When WCoGe (Pnma, no. 62) is calculated with r2SCAN meta-GGA, the incompressibility is 230 GPa.

When FeRuO3F2 (P-1, no. 2) is calculated with r2SCAN meta-GGA, the magnetic energy difference ΔE = E_other − E_FM (lowest-energy other order) is 3 meV per magnetic atom.

When La2Mo5O2N7 (P4/mmm, no. 123) is calculated with r2SCAN meta-GGA, the density is 7.59 g/cm³, the cohesive energy is 5.94 eV/atom and the total DOS at the Fermi energy is 0.16 per eV per atom.

We ran r2SCAN meta-GGA on HfTiTaB6 (P6mm, no. 183) and found that its mean atomic volume is 9.2 Å^3/atom.

We ran r²SCAN+rVV10 on CsRbCl (R3m, no. 160) and found that its formation energy with respect to competing phases is 89 meV per atom.

When monoclinic Dy2O3 is calculated with HSE06 hybrid DFT (remark: 4f moments left out), the net magnetization is 0.00 μB per atom.

When ScMgMn2Ni8 (P-4m2, no. 115) is calculated with r2SCAN meta-GGA, the largest site-resolved magnetic moment is 4.02 μB, the net magnetization is 0.93 T, the absolute spin polarisation at the Fermi level is 64 % and the magnetic energy difference ΔE = E_other − E_FM (lowest-energy other order) is 14 meV per magnetic atom.

When YbCoC2 (Amm2, no. 38) is calculated with r2SCAN meta-GGA, the largest site-resolved magnetic moment is 0.50 μB, the net magnetization is 0.23 T, the absolute spin polarisation at the Fermi level is 39 % and the magnetic energy difference ΔE = E_other − E_FM (lowest-energy other order) is 6 meV per magnetic atom.

When AgIn3As2Te2 (Pmc2_1, no. 26) is calculated with r²SCAN+rVV10, the mean atomic volume is 30.7 Å^3/atom.

We ran r2SCAN meta-GGA on Cs4Sc3F13 (P4/mmm, no. 123) and found that its density is 3.90 g/cm³ and its cohesive energy is 5.08 eV/atom.

When marcasite-type MnSb2 is calculated with r²SCAN+rVV10, the mean atomic volume is 23.8 Å^3/atom.

When EuGdAlO4 (I4mm, no. 107) is calculated with DFT (PBE), the mean atomic volume is 12.2 Å^3/atom.